First-principles data

According to PBEsol+SOC, MoPt3Al2 (#123) has a calculated band gap E_g of 0.00 eV. At the mTASK level, AgMgBO3 (#2) shows an effective mass of electrons of 0.52 mₑ. According to PET-OMAD-S (machine-learned potential), AgCuAl (#107) (remark: without LO-TO splitting) has an ω_max(Γ) of 256 1/cm. According to TM, SrSe4 (#65) has a cell volume per atom of 27.6 A^3/atom. At the MACE-MPA-0 (machine-learned potential) level, HfNiCuAl (#216) (remark: without LO-TO splitting) shows an ω_max(Γ) of 267 1/cm. At the BEEF-vdW level, rhombohedral graphite (carbon) (#166) (applied [1-100]–[11-20] shear of +1.12%) (remark: without LO-TO splitting) shows an ω_max(Γ) of 1570 1/cm. Measurements on unstrained C (diamond, Fd-3m) find a highest zone-centre phonon of 1331 cm⁻¹ (Raman). At the r2SCAN meta-GGA level, CdYAsSe (#160) shows a cell volume per atom of 31.5 A^3/atom. According to r2SCAN+D3(BJ), Rb2NaRhI4Br2 (#12) has an E_form of -1.40 eV atom⁻¹.